Ru6Pt in R-3m, (11-20) surface, 4.0 Å film
functional: DFT-HSE06
calculated energy band gap: 0.00 eV

(1 0 1)-oriented Mo1 Ta4 V1 surface in P4/mmm, 12.1 Å film
functional: r²SCAN+SOC
calculated energy band gap: 0.00 eV

Cd1 Hg2 S4 Se6 Zn7 in Cm
functional: DFT-HSE06
calculated energy band gap: 1.69 eV

(10-10)-oriented NiAs-type NbS surface, 11.3 Å film
functional: DFT-PBEsol
calculated energy band gap: 0.00 eV

(1 0 0)-oriented Hf2 N1 Zr1 surface in Cmmm, 9.6 Å film
functional: DFT-r2SCAN
calculated energy band gap: 0.00 eV

ordered Sr0.5Ca0.5I2 in P2/m, two-dimensional (2D) nanosheet, 2 layers
functional: PBEsol+D3
calculated energy band gap: 3.81 eV

(1 1 0)-oriented ordered AgCl0.5Br0.5 surface in I-42d, 6.4 Å film
functional: HSEsol
calculated energy band gap: 3.13 eV

(0 0 1)-oriented Bi1 Ge1 Y1 surface in Cmcm, 12.4 Å film
functional: DFT-HSE06
calculated energy band gap: 0.00 eV